Formula	Symmetry	Functional	Remark	E_f [eV atom⁻¹]	measured
CaCuOS	Cmcm	GGA-PBE	-	-1.36	-
tetragonal zirconium niobium oxide ZrNbO₄	P-4m2	GGA-PBE	-	-2.87	-
trigonal Al₂NP	P3m1	r²SCAN	-	-0.81	-
rhombohedral scandium gallium aluminum oxide ScGaAl₂O₆	R3	GGA-PBE	doubtful: it includes the strain energy of another functional's geometry	-2.90	-
tetragonal strontium hafnium lead oxide Sr₂HfPbO₆	P4/mmm	DFT-LDA	doubtful: it includes the strain energy of another functional's geometry	-2.87	-
hexagonal Pd₂PBr	P-6m2	MACE-MPA-0 (machine-learned potential)	doubtful: it includes the strain energy of another functional's geometry	0.05	-
orthorhombic Na₂CdSiO₄	C222₁	MACE-MPA-0 (machine-learned potential)	-	-2.16	-
W2Nb3	Fmmm	PET-MAD-S 1.6 (machine-learned potential)	-	-0.02	-
LiAuCuAl	F-43m	GGA-PBEsol	-	-0.32	-
hexagonal La-Li compound LaLi₂	P6/mmm	GGA-PBE	-	0.11	-
14H-SiC	P3m1	GGA-PBE	-	-0.27	SiC (cubic, beta, F-43m): formation enthalpy -65.3 kJ/mol (298.15 K)
Sc4In4AlGaN10	Pm	PET-MAD-S 1.6 (machine-learned potential)	-	-0.98	-
monoclinic NiTi₂S₂Se₂	Cm	PET-OMat-S (machine-learned potential)	-	-1.03	-
hexagonal Mn-Fe-Bi compound MnFeBi	P-62m	SCAN	doubtful: it includes the strain energy of another functional's geometry	0.44	-
half-Heusler YPdBi	F-43m	GGA-PBE	-	-0.96	-
tetragonal strontium bismuth niobium oxide Sr₂BiNbO₆	P4/mmm	r²SCAN	doubtful: it includes the strain energy of another functional's geometry	-2.45	-
monoclinic tungsten rhenium selenide WReSe₄	P2₁/m	PBE+D3(BJ)	-	-0.36	-
SbNbSe4	P-6m2	PET-MAD-S 1.6 (machine-learned potential)	doubtful: it includes the strain energy of another functional's geometry	-0.41	-
triclinic W-Nb-Al compound W₂NbAl₉	P-1	MACE-MPA-0 (machine-learned potential)	doubtful	-0.28	-
monoclinic ordered Sn₀.₅Si₁.₅GeC	Pm	PET-OMat-S (machine-learned potential)	-	0.21	-
rhombohedral lead titanium oxide PbTiO₃	R3m	MACE-MPA-0 (machine-learned potential)	-	-2.46	PbTiO3 (tetragonal, P4mm): formation enthalpy -1145.2 kJ/mol (298 K)
orthorhombic ZrSi₃Ge₄	Pmm2	GGA-PBE	doubtful: it includes the strain energy of another functional's geometry	0.22	-
Au2GaSn2Sb	P-4m2	GGA-PBE	doubtful: it includes the strain energy of another functional's geometry	-0.03	-
BaGe	Cmcm	r²SCAN	doubtful: it includes the strain energy of another functional's geometry	-0.70	-
monoclinic manganese iron gallium fluoride MnFeGa₂F₁₀	C2/m	GGA-PBE	-	-2.37	-
tetragonal lead titanium vanadium oxide Pb₂TiVO₆	P4/mmm	TPSS	doubtful: it includes the strain energy of another functional's geometry	-2.14	-
monoclinic ordered Na₀.₅Li₀.₅YSe₂	Cm	DFT-LDA	doubtful: it includes the strain energy of another functional's geometry	-1.70	-
cubic barium bismuth tantalum oxide Ba₂BiTaO₆	Fm-3m	DFT-LDA	-	-2.87	-
orthorhombic ordered LuGaPSb₀.₅As₀.₅	Pmm2	GGA-PBE	-	-0.47	-
tetragonal lead zirconium oxide PbZrO₃	P4mm	revTPSS	-	-2.50	-
Ni7SnO12	R-3	PBE+U	-	-1.05	-
tetragonal Mn-Ir-Ni compound Mn₆IrNi	P4/mmm	GGA-PBEsol	doubtful	-0.05	-